DFT results

compound  space group  method  result
CaLiTeI  P4/mmm  r²SCAN+rVV10 with independent particles and HSE06's gap  high-frequency dielectric constant ε<sub>∞</sub> in the independent-particle approximation 4.90; V<sub>d</sub> 12.7; variation of the optical absorption onset with polarisation 1.39 eV; photovoltaic efficiency limit for an absorber thickness of 500 nm 4.4 %; α at λ = 589 nm 0.00 per μm
Rb<sub>3</sub>BN<sub>2</sub>  C2/c  an independent-particle absorption spectrum (r²SCAN+rVV10, shifted to HSE06's gap)  high-frequency dielectric constant ε<sub>∞</sub> in the independent-particle approximation 3.44; variation of the optical absorption onset with polarisation 0.36 eV; calculated offset of the absorption edge above E<sub>g</sub> 0.97 eV
ZnKSb  P6<sub>3</sub>/mmc  r²SCAN+rVV10 with independent particles and HSE06's gap  high-frequency dielectric constant ε<sub>∞</sub> in the independent-particle approximation 8.89; variation of the optical absorption onset with polarisation 1.05 eV; photovoltaic efficiency limit for an absorber thickness of 500 nm 32.2 %; α at λ = 589 nm 11.17 per μm
NbKS<sub>2</sub>  P6<sub>3</sub>/mmc  r²SCAN+rVV10 with independent particles and HSE06's gap  high-frequency dielectric constant ε<sub>∞</sub> in the independent-particle approximation 10.13; variation of the optical absorption onset with polarisation 0.38 eV; photovoltaic efficiency limit for an absorber thickness of 500 nm 23.4 %; α at λ = 589 nm 33.05 per μm